R-3m RbNdO2(10-14) on I-4 Cu2ZnSnS4(001) by r²SCAN+rVV10 with HSE06 band edges (remark: 4f levels left out) → band offset VBM(RbNdO2) − VBM(Cu2ZnSnS4) -1.90 eV, band offset CBM(RbNdO2) − CBM(Cu2ZnSnS4) 1.56 eV
ZrO2(110) [Fm-3m]/MgS(100) [Fm-3m] stack, fit 2 by r²SCAN+rVV10 with HSE06 band edges → band offset VBM(ZrO2) − VBM(MgS) -1.92 eV, band offset CBM(ZrO2) − CBM(MgS) -0.760 eV
Sr2NBr(0001) [R-3m]/Al2O3(0001) [R-3c] stack by r²SCAN+rVV10 with HSE06 band edges → band offset VBM(Sr2NBr) − VBM(Al2O3) 0.843 eV, band offset CBM(Sr2NBr) − CBM(Al2O3) -4.47 eV
LiNbO2(0001) [P63/mmc]/TiO2(110) [P42/mnm] stack by r²SCAN+rVV10 with HSE06 band edges → band offset VBM(LiNbO2) − VBM(TiO2) 3.05 eV, band offset CBM(LiNbO2) − CBM(TiO2) 2.03 eV